In₃NpCl₇ (Cm, monoclinic)
functional: r2SCAN+rVV10
ΔEf: -1.55 eV atom⁻¹

Ca₄O₃(OH)₂ (P3̄m1, trigonal)
functional: r2SCAN+rVV10
basal-plane hole effective mass: 1.7 m_e
c-axis hole effective mass: 38 m_e

Cs2LiEuCl6 (Fm-3m)
functional: HSE
calculated smallest direct band-gap energy Eg,dir: 2.40 eV

Au₅In₂ (C2/c, monoclinic)
functional: r²SCAN
electronic density of states at the Fermi level N(EF): 0.27 per eV per atom

La₅MgSn₃ (P6₃/mcm, hexagonal)
functional: r²SCAN
atomic volume: 31.9 A^3/atom

MoCrAl₂B₂ (Amm2, orthorhombic)
functional: r²SCAN
bare plasma frequency ωpl: 2.22 eV
square root of the mean-square Fermi velocity: 2.86 ×10⁵ m/s
ρ0 × λ: 31.9 ×10⁻¹⁶ Ω m²
minimum plasma energy ħω_p: 1.18 eV
plasma frequency along the direction where it is highest: 2.87 eV
product of resistivity and electron mean free path along the most favourable axis: 19.5 ×10⁻¹⁶ Ω m²

SrNi3Sn2 (P63/mmc)
functional: r²SCAN
Fermi-level DOS projected onto Sr 4d orbitals (per eV per Sr atom): 0.34
Fermi-level DOS projected onto Ni 3d orbitals (per eV per Ni atom): 0.56
Fermi-level DOS projected onto Sn 5s orbitals (per eV per Sn atom): 0.037
Fermi-level DOS projected onto Sn 5p orbitals (per eV per Sn atom): 0.28

Rb2Ce2DyS6 (C2/m)
functional: HSE
remark: 4f moments left out
size of the largest magnetic moment inside any cerium atomic sphere: 0.65 Bohr magnetons

Ta2MoO6 (P42/mnm)
functional: r2SCAN+U
Vzz(Ta): 5.82 ×10²¹ V/m²
EFG asymmetry parameter η at the Ta site: 0.51
magnitude of the Ta quadrupole coupling constant: 446 MHz
highest pure quadrupole resonance frequency of tantalum: 93.0 MHz
Vzz(Mo): 8.83 ×10²¹ V/m²
EFG asymmetry parameter η at the Mo site: 0.14

C₂₈H₂₆Mn₂N₄O₁₀ (P1̄, triclinic)
functional: r2SCAN+rVV10
second-order elastic constant C11: 33.5 GPa
second-order elastic constant C12: 20.1 GPa
second-order elastic constant C13: 17.4 GPa
second-order elastic constant C22: 36.8 GPa
second-order elastic constant C23: 21.2 GPa
second-order elastic constant C33: 38.1 GPa

BaSrAg5Al5 (Amm2)
functional: r²SCAN
Vzz(Ba): 4.98 ×10²¹ V/m²
EFG asymmetry parameter η at the Ba site: 0.84
magnitude of the Ba quadrupole coupling constant: 28.4 MHz
highest pure quadrupole resonance frequency of barium: 15.8 MHz
Vzz(Sr): 3.60 ×10²¹ V/m²
EFG asymmetry parameter η at the Sr site: 0.56

C₁₁H₁₁Cl₄N₃OPd (P1̄, triclinic)
functional: r2SCAN+rVV10
shortest Pd–Cl bond length: 2.31 Å